DFT results

| compound | space group | functional | remark | result |
|---|---|---|---|---|
| Mn<sub>5</sub>Pb | Cmmm | LDA | - | net magnetic moment 0.56 μB/atom |
| Mn<sub>4</sub>Pd<sub>4</sub>Ge | I4/mmm | r2SCAN | not the ground state | volume 15.0 Å³/atom |